According to PBE+D3(BJ), monoclinic TiSnS₂Se₂ (space group P2/m, #10) has a density of 4.902 g/cm³, a mean distance to the nearest neighbour of 2.526 Å, a lattice constant a of 5.707 Å, a lattice constant b of 3.573 Å, a lattice constant c of 6.460 Å and a β of the conventional cell of 91.73 °.